DFT results

We ran MACE-MPA-0 (machine-learned potential) on Li2MgZnH6 (R3) (remark: doubtful: the cell and its end members may not have kept one structure) and found that its ΔE_mix vs. R3c LiMgH3 and R3c LiZnH3 is 30.17 meV/atom.